Within r2SCAN, a Ga atom (bonded to 5 O; 2.96 Å from the defect) at interstitial H (charge -1; as a hydroxyl; nearest metals Ga at 2.5 Å, In at 2.5 Å, Ga at 2.6 Å, Ga at 3.0 Å and Ga at 3.0 Å) in amorphous In-Ga-Zn oxide (In:Ga:Zn = 2:3:1) (remark: such values missed their lab check; a learned potential made the glass; it may ionize in a larger cell; metals trap two of the electrons, and in HSE06 such forms are almost never as stable as charge +1) is found to have a quadrupole interaction constant C_Q of the ⁷¹Ga nucleus of 9.3 MHz and an asymmetry parameter of the nuclear quadrupole interaction of 0.61.

Within B2GP-PLYP-D3(BJ)//ωB97X-D3(BJ), Mo(CO)4(OH2)⁻ formation from gaseous Mo(CO)5(OH2) by electron-induced dipolar dissociation with loss of CO⁺ (remark: not checked against measurements) is found to have a 0 K thermochemical threshold energy of 14.39 eV.

Within rev-vdW-DF2, the loss of one H atom from adsorbed CH2CH to the W(110) surface, leaving CH2C* and H* (remark: this method missed its lab check) is found to have an activation barrier relative to the adsorbed reactant of 0.70 eV.

AlH(CH3)2* + RuCl2(CO)3* → AlH(CH3)2Cl* + RuCl(CO)3* on RuAl(100) (Al termination) was studied in rev-vdW-DF2 (remark: this method puts whole depositions too far uphill), where its reaction energy E_rxn, non-interacting separate adsorbates equals -0.78 eV.

Within harmonic transition-state theory on r2SCAN+rVV10//rev-vdW-DF2, the step Al(N(CH3)2)Br2* → AlBr2* + N(CH3)2* on the Al/Sc-terminated Al3Sc(111) surface (remark: the same calculation in rev-vdW-DF2 missed its lab check on barriers) is found to have a log₁₀ of the forward rate constant kf (s⁻¹) at 200 °C of 5.4, a log₁₀ of the forward rate constant kf (s⁻¹) at 300 °C of 6.9, a log₁₀ of the forward rate constant kf (s⁻¹) at 400 °C of 7.9, a log10 of the reverse rate constant in s⁻¹ at 300 °C, per site at unit coverages of 8.7 and a log10 of the reaction probability per incident gas molecule at 300 °C of 0.0.

An H atom (neighbours Zn at 1.68 Å (which has 2 O), Ga at 1.73 Å (3 O); nearest O at 2.58 and 2.59 Å) at an O vacancy holding two H (charge +1; as two H on metals; the missing O was bonded to 1 Ga and 2 Zn; nearest metals Zn at 1.8 Å, Ga at 2.2 Å, Zn at 2.5 Å, Zn at 3.3 Å and Ga at 3.7 Å) in low-density amorphous InGaZnO4 (5.53 g/cm³) was studied in r2SCAN (remark: a learned potential made the glass; the structure isn't a minimum in HSE06; this form is never the stable one in HSE06), where its ¹H Fermi contact hyperfine coupling equals 256 MHz, its principal value of A(¹H) with the smallest magnitude equals 253 MHz, its second-strongest principal hyperfine coupling to the hydrogen-1 nucleus equals 255 MHz and its strongest principal hyperfine coupling to the hydrogen-1 nucleus equals 260 MHz.

Within rev-vdW-DF2//r2SCAN+rVV10, the reaction N-H* + HfCl4 → N-HfCl3* + HCl (first ligand exchange) on aminated monoclinic HfO2(001), with 3.8 bridging NH2 and 3.8 bridging OH per nm² (1.06 nm² supercell) (remark: not checked against measurements) is found to have an adsorption energy before reaction (negative if bound) of -1.95 eV and an energy change from the separated reactants to the separated products, at the energetically preferred site found of -0.65 eV.

A Ga atom (bonded to 4 O; 3.30 Å from the defect) at an O vacancy holding two H (charge 0; as two H on metals; the missing O was bonded to 3 Ga; nearest metals Ga at 1.6 Å, Ga at 2.2 Å, Ga at 3.1 Å, Zn at 3.2 Å and Ga at 3.3 Å) in amorphous Ga-Zn oxide (Ga:Zn = 2:1) was studied in r2SCAN (remark: such values missed their lab check; a learned potential made the glass), where its quadrupole interaction constant C_Q of the ⁷¹Ga nucleus equals -13.4 MHz and its asymmetry parameter of the nuclear quadrupole interaction equals 0.36.

a free-standing ZrO2 slab (parent phase: polar orthorhombic Pca21, orientation: (111), cation layers: 5) (polar c axis, 1 O replaced by N on the positive surface and as many H⁺ adsorbed on the negative surface per 46 Å² cell) was studied in r2SCAN on r2SCAN+rVV10 geometries (remark: not checked against measurements), where its surface energy γ (mean of both faces, relative to the crystal and free NH3 and H2O at 0 K) equals 1.46 J/m2, its ΔE vs. bulk m-phase (P21/c) and free NH3 and H2O at 0 K equals 466.7 meV per cation, its E_rel of the parent crystal (reference: bulk monoclinic P21/c) equals 50.0 meV per cation and its energy change ΔE on adding charges to the faces of the bare film by uptake of NH3 and loss of H2O (per pair, negative when favoured) equals 0.632 eV.

Al on Si's site in α-quartz SiO2 (P3221) (in its lowest form at each charge) was studied in DD-r2SCAN (remark: not checked against measurements), where its lowest of the three principal elastic dipole components, charge -1, Fermi level pinned to the VBM (positive = lattice dilation) equals 0.9 eV, its elastic dipole tensor, middle principal component, q = -1, EF at VBM, positive if the defect expands the lattice equals 1.5 eV and its largest elastic dipole eigenvalue at charge -1, Fermi energy at the valence-band maximum (positive if the lattice expands) equals 4.2 eV.

the gas-phase reaction Si(NMe2)3(hfac) → Si(NMe2)3 + hfac (hfac: hexafluoroacetylacetonato) was studied in a collision-limit estimate on r2SCAN-D4//PBE0-D3(BJ) (remark: not checked against measurements), where its common logarithm of an upper bound on the high-pressure-limit rate constant in s⁻¹ at 200 °C equals -26.2, its common logarithm of an upper bound on the high-pressure-limit rate constant in s⁻¹ at 300 °C equals -17.8 and its common logarithm of an upper bound on the high-pressure-limit rate constant in s⁻¹ at 400 °C equals -11.8.

isolated chromium adatom on an unsupported 2H-MoS2 monolayer was studied in HSE06, where its preferred charge state when the Fermi level lies at the middle of the band gap equals 1 e, its most positive thermodynamically stable charge equals 1 e and its lowest stable charge state equals 0.00 e.

TiO2 in the rutile structure with Al on 1 of the Ti sites and Cl on 1 of the O sites in 16 formula units (minimum-energy configuration among those examined, no residual stress, sp. gr. Cm) was studied in r2SCAN+rVV10 (remark: not checked against measurements; the rutile cell can't hold a distortion that may lower it), where its effective coordination number (ECN) of aluminum equals 5.9, its maximum displacement d_max of Al from its ideal site equals 0.07 angstrom, its maximum displacement d_max of O from its ideal site equals 0.18 angstrom and its maximum displacement d_max of Cl from its ideal site equals 0.08 angstrom.

Within HISS, substitutional F on the C site (FC) in 4H-SiC (C(h) site, total magnetization 1 μ_B (q = 0) and 0 μ_B (q = -1), metastable structure at q = 0) (remark: this method missed its lab check) is found to have a transition level ε(0/-) measured from the VBM of 3.35 eV and a transition level ε(0/-) measured down from the CBM of 0.33 eV.

Within r2SCAN-D4/SMD//B3LYP-D4 with no outer waters, [Pd(H2O)4]²⁺ + C2H8N2 = [Pd(C2H8N2)(H2O)2]²⁺ + 2 H2O (aqueous) (ligand, in any protonation state: ethylenediamine) (remark: the same calculation in ωB97M-V/SMD missed its lab check; the method's mean absolute error on like measurements is 8.8 log units) is found to have a base-10 logarithm of the binding constant K at 25 °C of 33.4.

t-phase (P42/nmc) ZrO2 with an uncompensated O-vacancy concentration of 3.12% of O sites (constrained to polar-phase (001) (ε_biaxial = -2%), own most stable orientation, Zr32O62 per cell) was studied in r2SCAN+rVV10 (remark: this method missed its lab check), where its mean static relative permittivity at constant strain equals 39.4, its ε⊥ at constant strain (4-fold axis in-plane) equals 53.2, its smallest eigenvalue of the static εr tensor at zero strain change equals 18.6, its intermediate principal value of the clamped static dielectric tensor equals 46.0 and its highest principal component of the static clamped-strain permittivity equals 53.5.

The reaction InCH3(g) → InCH3* (adsorption of a growth species) on clean InP(001)-2×4 with mixed dimers (2.77 nm² cell) was studied in r2SCAN+rVV10 (remark: not checked against measurements; includes a rearrangement of the surface), where its energy of adsorption (negative when energetically favourable) equals -1.65 eV.

A surface Zn atom (bonded to 3 O, and to C of the adsorbate; 1.1 Å below the adsorbate-free surface's top heavy atom) beside reacted GaMe3 (split into C2H6Ga (on O) and CH3 (on Zn)) on (0001)-oriented wurtzite-phase ZnO, surface-hydroxylated to 5.6 bridging OH groups/nm² (0.92 nm⁻² coverage) was studied in HSE06 ΔSCF on r2SCAN+rVV10 geometries (remark: its lab check passed, but had no case like this; the slab has an unscreened polarization field; the slab's own field lowers the top's lines by roughly 0.2 eV against the substrate's; its calibration, in a metal, may not carry over; other products may be lower), where its BE(Zn 2p3/2) relative to E_vac of the surface prior to adsorption (single-line experimental calibration) equals 1023.74 eV.

a shorted capacitor of wurtzite GaN (0001) between Al(111) electrodes (8 cation planes thick, fcc Al strained to fit the film, single domain) was studied in PBEsol in Quantum ESPRESSO on r2SCAN+rVV10 geometries (remark: not checked against measurements; an electrode reconstructed; an interface reacted; sensitive to the k-mesh), where its electric field in the film perpendicular to the interfaces (positive in the polarisation direction) equals 0.7 MV/cm.

Within LDA, a 3-layer stack of InSe in AbbA CaaC AbbA stacking (sites lettered from the bottom, anions in capitals, doped by two symmetric gates, carriers at 300 K, atoms held fixed, steps are vacuum above minus below, each extrapolated to the plane midway between the outermost atoms) (remark: the same calculation in r2SCAN+rVV10 missed its lab check) is found to have a step in electrostatic potential with 3×10¹³ excess electrons per cm² of 0.0 mV.

Within r2SCAN, the (100) surface of RuSi (Pm-3m) (17.5 Å slab, relaxed in the 1×1 cell, cut between atomic planes 1.46 Å apart, with Ru outermost on one side and Si on the other, on the side cut with Si outermost, for the outermost Si atom) (remark: r2SCAN probably overstates the clean faces' magnetism) is found to have an out-of-plane displacement Δz from the bulk site (positive outward) of 0.02 angstrom, a lateral atomic relaxation from the bulk-truncated position of 0.00 angstrom, a partial charge from Bader analysis of 0.43 e and a shortest Si-Ru interatomic distance of 2.539 angstrom.

Within RPBE ΔSCF on r2SCAN+rVV10 geometries, a surface Ta atom (bonded to 5 N, and to O of the adsorbate; 0.6 Å below the adsorbate-free surface's top heavy atom) beside intact adsorbed iPrOH on bare cubic TaN(100), distorted (coverage 0.65 per nm²) (remark: its lab check passed, but had no case like this; the thin slab distorts; the surface is metastable, as it has a lower form; the slab is probably too thin, so it may be 0.4 eV off) is found to have a ΔBE(Ta 4f7/2) vs. the substrate peak of -0.11 eV.

A Bi atom (bonded to 3 C) of gaseous triphenylbismuth (BiPh3) (isolated, in vacuum) was studied in r2SCAN ΔSCF on r2SCAN+rVV10 geometries (remark: its lab check passed, but lacked some of these elements), where its core-level Bi 4f7/2 binding-energy shift (relative to Bi bonded to 3 C in gaseous BiMe3) equals -0.24 eV, its initial-state part of the Bi 4f7/2 shift (relative to Bi bonded to 3 C in gaseous BiMe3) equals 0.31 eV and its final-state (screening) part of the Bi 4f7/2 shift (relative to Bi bonded to 3 C in gaseous BiMe3) equals -0.55 eV.

Within harmonic transition-state theory on rev-vdW-DF2, the formation of Al(CH3)2* and H* from AlH(CH3)2* on the Al/Ni-terminated NiAl(110) slab with CO preadsorbed at a surface density of 8.5 nm⁻² (supercell area of 0.94 nm²) (remark: this method missed its lab check on clean surfaces' barriers; the products may have a lower form, or attract) is found to have a log10 of the reverse rate constant in s⁻¹ at 300 °C, per site at unit coverages of 7.8.

one W adatom on freestanding monolayer h-BN with a ring vacancy of six atoms whose 6 edge atoms each bear one H (as adsorbed, periodic sheet model with 72 atoms) was studied in r2SCAN+rVV10, where its E_HOMO − E_vac (atom side) equals -4.36 eV and its LUMO energy relative to the vacuum level on the atom's side equals -2.33 eV.

The band of the antisymmetric Al-O stretch of O bonded to three Al and Hf (mixed with the skeletal bend at Al bonded to six O; one mode per cell) at the reacting site after the step HfCl4 → HfCl3* + Cl* on clean α-Al2O3(0001) surface (1.4 nm² surface cell) was studied in PBEsol (remark: not checked against measurements; the product may have lower forms), where its out-of-plane IR intensity per cell equals 39 km/mol.

Within r2SCAN, the antipolar Pbca phase of Hf0.5Zr0.5O2 with Ca substituted on 3.12% of the cation sites and 1.56% of the O sites vacant for charge compensation (fully relaxed, single Zr16Hf15CaO63 SQS) (remark: not checked against measurements) is found to have a min(apc, bpc, cpc) of 5.031 angstrom, a pseudocubic lattice parameter bpc, with apc ≤ bpc ≤ cpc of 5.103 angstrom and a longest cell edge in the pseudocubic setting of 5.256 angstrom.

Within LDA, polar orthorhombic Hf0.5Zr0.5O2 (space group 29) with cation-site Al at 6.25% and compensating O vacancies on 1.56% of the O sublattice ((001)-oriented film, ε = +1% (biaxial), one Hf15Zr15Al2O63 special quasirandom structure, monodomain, x1 along the long cell axis, x3 along P referenced to fluorite) (remark: not checked against measurements) is found to have a d33,f (clamped film, out-of-plane) of -5.38 pm/V.

the gas-phase reaction HfCp2Cl2 + H2O → HfCp2Cl(OH) + HCl was studied in r2SCAN-D4//PBE0-D3(BJ) (remark: not checked against measurements; the saddle lies below the separated products; the barrier from the reactants' complex may be much higher), where its single-step enthalpy barrier at 298 K from separated reactants equals 19.4 kJ mol⁻¹.

B2 RhZn was studied in PBEsol (remark: not checked against measurements), where its electron-phonon coupling constant λ equals 0.195, its electron–phonon transport coupling parameter equals 0.207 and its ω_log equals 13.9 meV.

Within ωB97X-D3(BJ), VOCl3 + SiH2 → VO(SiH2Cl)Cl2 (insertion, gas phase) is found to have a length of the reacting V–Cl bond in the first reactant of 2.12 angstrom, a MBO of the reacting V–Cl bond in reactant 1 of 1.12 and a V Hirshfeld charge (first reactant) of 0.45 e.

Within HSE06 on r2SCAN geometries, an O atom (bonded to 2 In and 1 Zn at 1.98 to 2.11 Å) in amorphous In-Ga-Zn-O (In:Ga:Zn = 5:1:3) (defect-free, melt-quenched sample 1) (remark: such values missed their lab check; a learned potential made the glass) is found to have a ¹⁷O quadrupolar coupling constant C_Q of 5.69 MHz.